W3VS7Se [P3m1] by LDA (remark: doubtful: it includes the strain energy of another functional's geometry) => formation energy -1.1 eV per atom
TaNbN2 [P3m1] by RPBE (remark: doubtful: it includes the strain energy of another functional's geometry) => formation energy -0.6 eV per atom
HfZr4CN4 [R3m], (0001)-plane biaxial strain: +1.5% by PET-MAD-S 1.6 (machine-learned potential) => energy relative to the unstrained cell 6.827 meV/atom, mean in-plane stress, positive in tension 5.895 GPa
HfZrVN3 [P3m1], -2.4% biaxial (0001) strain at constant perpendicular cell length by r²SCAN (remark: doubtful) => density of states within about 0.2 eV of the Fermi level 0.455 states/eV per atom, energy relative to the unstrained cell 25.26 meV/atom, mean in-plane stress, positive in tension -16.30 GPa
GaAlO3 [Cm], (001)-plane biaxial strain: -1% by MACE-MPA-0 (machine-learned potential) => volume 10 Å³ per atom
WP [P-6m2] by GGA-PBEsol => bulk modulus 258 GPa
GeTiO3 [Pm-3m] by GGA-PBEsol => lowest optical phonon at the zone centre (negative if imaginary) -242.4 cm⁻¹, mean electronic relative permittivity 9.737, long-wavelength refractive index (mean over directions) 3.120, birefringence (extraordinary less ordinary index) 0.000
Sc2GeSiO7 [Cm] by SevenNet-0 (machine-learned potential) => lowest optical phonon at the zone centre (negative if imaginary) 91.30 cm⁻¹